DFT results

According to transition-state theory on r²SCAN+rVV10, the reaction O-Sn(OMe)3* + NH3 → O-Sn(NH2)(OMe)2* + MeOH (co-reactant's ligand exchange; following O-H* + Sn(OMe)4 → O-Sn(OMe)3* + MeOH; the grafted Sn is bonded to one O and one OH of the surface) on OH-terminated α-cristobalite SiO2(101) with 4.9 OH nm⁻² as single silanols (calculated in a cell of 1.63 square nanometers) (remark: this method missed its lab check on barriers; the products lie above the transition state) has a log10 of the rate constant (s⁻¹) for reaction from the adsorbed state at 100 °C of 5.3, a log10 of the rate constant (s⁻¹) for reaction from the adsorbed state at 200 °C of 6.9, a log10 of the rate constant (s⁻¹) for reaction from the adsorbed state at 300 °C of 8.0 and a log10 of the rate constant (s⁻¹) for reaction from the adsorbed state at 400 °C of 8.8.
According to transition-state theory on rev-vdW-DF2//r²SCAN+rVV10, the etch step (*Si)3SiBr + H2O(g) → (*Si)2SiBr(OH) + *SiH (H2O breaking the Si-Si back bond) on Br-Si(111) surface with each top Si atom singly terminated (computational cell spanning 1.15 nm² in the surface plane) (remark: r2SCAN+rVV10 missed its lab check on barriers; a higher saddle may lie on the way) has a log10 of the rate constant in s⁻¹ for reaction from the adsorbed state at 25 °C of -33.6.
According to transition-state theory on ωB97M-V//r²SCAN+rVV10, the reaction O-H* + SiH(NMe2)3 → O-SiH(NMe2)2* + HNMe2 (first ligand exchange) on germanium (100)-(2×1) surface passivated with one OH and one H per dimer, OH groups in a line on one side of the dimer row (cell cross-section 1.28 nm² parallel to the surface) (remark: r2SCAN+rVV10 missed its lab check on barriers) has a log10 of the rate constant in s⁻¹ from the adsorbed state at 100 °C of 2.8, a log10 of the rate constant in s⁻¹ from the adsorbed state at 200 °C of 4.9, a log10 of the rate constant in s⁻¹ from the adsorbed state at 300 °C of 6.2 and a log10 of the rate constant in s⁻¹ from the adsorbed state at 400 °C of 7.1.
According to transition-state theory on rev-vdW-DF2//r²SCAN+rVV10, the reaction N-H* + SiHCl3 → N-SiHCl2* + HCl (first ligand exchange) on β-phase Si3N4(0001) with surface group densities of 6.0 nm⁻² (NH2) and 6.0 nm⁻² (NH) (cell cross-section 1.50 nm² parallel to the surface) (remark: r2SCAN+rVV10 missed its lab check on barriers; a lower path may exist) has a log10 of the rate constant in s⁻¹ from the adsorbed state at 300 °C of 10.0 and a log10 of the rate constant in s⁻¹ from the adsorbed state at 400 °C of 10.3.